Calculated properties

Within HSE06 on r2SCAN geometries, an In atom (bonded to 5 O; to 6 O without the defect; 2.67 Å from the defect) at an O vacancy holding one H (charge -1; as H on metal; the missing O was bonded to 2 In, 1 Ga and 1 Zn; nearest metals Zn at 1.8 Å, In at 1.8 Å, Zn at 2.5 Å, In at 2.7 Å and In at 3.5 Å) in amorphous phase of In-Ga-Zn-O with 4:1:1 cation stoichiometry (remark: such values missed their lab check, which had only other elements; a learned potential made the glass; it may ionize in a larger cell; metals trap two of the electrons, and in HSE06 such forms are almost never as stable as charge +1) is found to have a nuclear quadrupole interaction constant C_Q(¹¹⁵In) of 216 MHz.

An In atom (bonded to 5 O; to 4 O without the defect; 2.62 Å from the defect) at an O vacancy (charge 0; the missing O was bonded to 2 In and 1 Zn; nearest metals In at 2.0 Å, Zn at 2.1 Å, In at 2.6 Å, In at 2.7 Å and Ga at 3.4 Å) in amorphous phase of In-Ga-Zn-O with 3:1:1 cation stoichiometry was studied in DFT (r2SCAN) (remark: such values missed their lab check, which had only other elements; a learned potential made the glass; it may ionize in a larger cell), where its nuclear quadrupole interaction constant C_Q(¹¹⁵In) equals -208 MHz and its electric-field-gradient (EFG) asymmetry η equals 0.66.

An In atom (bonded to 5 O; 3.44 Å from the defect) at interstitial H (charge -1; as a hydroxyl; nearest metals Ga at 2.5 Å, Zn at 2.7 Å, In at 2.8 Å, In at 3.1 Å and In at 3.1 Å) in low-density non-crystalline InGaZnO4 (mass density 4.75 g/cm³) was studied in HSE06 on r2SCAN geometries (remark: such values missed their lab check, which had only other elements; a learned potential made the glass; metals trap two of the electrons, and in HSE06 such forms are almost never as stable as charge +1; includes a lasting rearrangement of the glass), where its nuclear quadrupole interaction constant C_Q(¹¹⁵In) equals 386 MHz.

An In atom (bonded to 6 O at 2.14 to 2.39 Å) in amorphous In-Ga-Zn oxide (In:Ga:Zn = 3:1:2) (defect-free, quenched sample 6) was studied in LAK on r2SCAN geometries (remark: such values missed their lab check, which had only other elements; a learned potential made the glass), where its nuclear quadrupole interaction constant C_Q(¹¹⁵In) equals 177 MHz.

An In atom (bonded to 5 O; 3.12 Å from the defect) at interstitial H (charge -1; as H on metal; nearest metals In at 1.7 Å, In at 3.1 Å, In at 3.2 Å, Ga at 3.4 Å and Ga at 3.5 Å) in amorphous phase of In-Ga-Zn-O with 2:2:1 cation stoichiometry was studied in HSE06 on r2SCAN geometries (remark: such values missed their lab check, which had only other elements; a learned potential made the glass; usually not the lowest form at this charge; includes a lasting rearrangement of the glass), where its nuclear quadrupole interaction constant C_Q(¹¹⁵In) equals -262 MHz.

An In atom (bonded to 5 O at 2.09 to 2.31 Å) in amorphous In-Ga oxide (In:Ga = 1:1) (defect-free, quenched sample 2) was studied in LAK on r2SCAN geometries (remark: such values missed their lab check, which had only other elements; a learned potential made the glass), where its nuclear quadrupole interaction constant C_Q(¹¹⁵In) equals -221 MHz.

Within LAK on r2SCAN geometries, an In atom (bonded to 5 O at 2.08 to 2.28 Å) in amorphous phase of In-Ga-Zn-O with 2:1:1 cation stoichiometry (quenched, defect-free, sample ID 1) (remark: such values missed their lab check, which had only other elements; a learned potential made the glass; the sign means little, as η is near 1) is found to have a nuclear quadrupole interaction constant C_Q(¹¹⁵In) of 139 MHz.

Within DFT (r2SCAN), an In atom (with a share of the trapped electrons; neighbours O at 2.11, 2.12 and 2.13 Å; nearest metal Ga at 2.59 Å; 3.33 Å from the defect) at interstitial H (charge -1; as a hydroxyl; nearest metals Ga at 2.5 Å, In at 2.6 Å, In at 2.9 Å, Ga at 3.0 Å and In at 3.1 Å) in amorphous In-Ga oxide (In:Ga = 3:1) (remark: such values missed their lab check, which had only other elements; a learned potential made the glass; metals trap two of the electrons, and in HSE06 such forms are almost never as stable as charge +1) is found to have a nuclear quadrupole interaction constant C_Q(¹¹⁵In) of -397 MHz and an electric-field-gradient (EFG) asymmetry η of 0.14.

An In atom (bonded to 5 O; 2.85 Å from the defect) at interstitial H (charge +1; as a hydroxyl; nearest metals Zn at 2.3 Å, Zn at 2.5 Å, In at 2.7 Å, Zn at 2.7 Å and In at 2.9 Å) in amorphous In-Zn-O with In:Zn = 1:1 was studied in LAK on r2SCAN geometries (remark: such values missed their lab check, which had only other elements; a learned potential made the glass; includes a lasting rearrangement of the glass), where its nuclear quadrupole interaction constant C_Q(¹¹⁵In) equals -230 MHz.

An In atom (bonded to 6 O; 3.49 Å from the defect) at an O vacancy (charge +2; the missing O was bonded to 1 Ga and 3 Zn; nearest metals Zn at 2.2 Å, Zn at 2.4 Å, Ga at 2.7 Å, Zn at 2.9 Å and In at 3.5 Å) in amorphous In-Ga-Zn oxide (In:Ga:Zn = 1:2:1) was studied in LAK on r2SCAN geometries (remark: such values missed their lab check, which had only other elements; a learned potential made the glass), where its nuclear quadrupole interaction constant C_Q(¹¹⁵In) equals -96 MHz.

An In atom (bonded to 4 O at 1.97 to 2.14 Å) in amorphous In-Ga-Zn oxide (In:Ga:Zn = 4:2:3) (defect-free, quenched sample 5) was studied in r2SCAN with semicore states (remark: such values missed their lab check, which had only other elements; a learned potential made the glass), where its nuclear quadrupole interaction constant C_Q(¹¹⁵In) equals -367 MHz.

An In atom (with a share of the trapped electrons; neighbours O at 2.13, 2.17, 2.20 and 2.63 Å; nearest metal In at 2.92 Å; 4.36 Å from the defect) at interstitial H (charge -1; as a hydroxyl; nearest metals Ga at 2.4 Å, Zn at 2.6 Å, In at 2.8 Å, In at 2.9 Å and Ga at 3.2 Å) in amorphous In-Ga-Zn oxide (In:Ga:Zn = 1:4:1) was studied in DFT (r2SCAN) (remark: such values missed their lab check, which had only other elements; a learned potential made the glass; metals trap two of the electrons, and in HSE06 such forms are almost never as stable as charge +1), where its nuclear quadrupole interaction constant C_Q(¹¹⁵In) equals -269 MHz and its electric-field-gradient (EFG) asymmetry η equals 0.56.

An In atom (bonded to 5 O; 3.37 Å from the defect) at an O vacancy (charge +2; the missing O was bonded to 3 In; nearest metals In at 2.1 Å, In at 2.5 Å, In at 3.3 Å, In at 3.4 Å and In at 3.5 Å) in a-In2O3 was studied in HSE06 on r2SCAN geometries (remark: such values missed their lab check, which had only other elements; a learned potential made the glass; includes a lasting rearrangement of the glass), where its nuclear quadrupole interaction constant C_Q(¹¹⁵In) equals 308 MHz.

Within LAK on r2SCAN geometries, an In atom (bonded to 5 O at 2.08 to 2.28 Å) in amorphous phase of In-Ga-Zn-O with 2:1:2 cation stoichiometry (quenched, defect-free, sample ID 2) (remark: such values missed their lab check, which had only other elements; a learned potential made the glass) is found to have a nuclear quadrupole interaction constant C_Q(¹¹⁵In) of -230 MHz.

An In atom (bonded to 6 O at 2.09 to 2.39 Å) in amorphous phase of In-Ga-Zn-O with 2:1:3 cation stoichiometry (quenched, defect-free, sample ID 1) was studied in HSE06 on r2SCAN geometries (remark: such values missed their lab check, which had only other elements; a learned potential made the glass), where its nuclear quadrupole interaction constant C_Q(¹¹⁵In) equals 116 MHz.

Within HSE06 on r2SCAN geometries, an In atom (bonded to 5 O at 2.03 to 2.40 Å) in amorphous phase of In-Ga-Zn-O with 1:3:2 cation stoichiometry (quenched, defect-free, sample ID 1) (remark: such values missed their lab check, which had only other elements; a learned potential made the glass) is found to have a nuclear quadrupole interaction constant C_Q(¹¹⁵In) of -282 MHz.

Within LAK on r2SCAN geometries, an In atom (neighbours O at 2.15, 2.15, 2.17, 2.21, 2.22 and 2.44 Å; nearest metal In at 3.24 Å; 2.68 Å from the defect) at interstitial H (charge +1; as a hydroxyl; nearest metals Zn at 2.3 Å, In at 2.6 Å, In at 2.7 Å, In at 2.7 Å and Zn at 3.0 Å) in amorphous phase of In-Ga-Zn-O with 5:1:3 cation stoichiometry (remark: such values missed their lab check, which had only other elements; a learned potential made the glass) is found to have a nuclear quadrupole interaction constant C_Q(¹¹⁵In) of 78 MHz and an electric-field-gradient (EFG) asymmetry η of 0.31.

An In atom (bonded to 6 O at 2.13 to 2.27 Å) in amorphous In-Zn-O with In:Zn = 2:1 (quenched, defect-free, sample ID 2) was studied in r2SCAN with semicore states (remark: such values missed their lab check, which had only other elements; a learned potential made the glass), where its nuclear quadrupole interaction constant C_Q(¹¹⁵In) equals 161 MHz.

An In atom (bonded to 5 O; 2.85 Å from the defect) at interstitial H (charge -1; as a hydroxyl; nearest metals In at 2.4 Å, In at 2.7 Å, In at 2.7 Å, In at 2.7 Å and In at 2.8 Å) in amorphous In-Zn-O with In:Zn = 5:1 was studied in DFT (r2SCAN) (remark: such values missed their lab check, which had only other elements; a learned potential made the glass; it may ionize in a larger cell; metals trap two of the electrons, and in HSE06 such forms are almost never as stable as charge +1), where its nuclear quadrupole interaction constant C_Q(¹¹⁵In) equals 166 MHz and its electric-field-gradient (EFG) asymmetry η equals 0.40.

Within LAK on r2SCAN geometries, an In atom (bonded to 5 O; 3.39 Å from the defect) at an O vacancy holding one H (charge +1; as H on metal; the missing O was bonded to 2 In and 2 Ga; nearest metals Ga at 2.1 Å, In at 2.2 Å, In at 2.2 Å, Ga at 2.4 Å and In at 3.5 Å) in amorphous phase of In-Ga-Zn-O with 3:2:1 cation stoichiometry (remark: such values missed their lab check, which had only other elements; a learned potential made the glass) is found to have a nuclear quadrupole interaction constant C_Q(¹¹⁵In) of 132 MHz.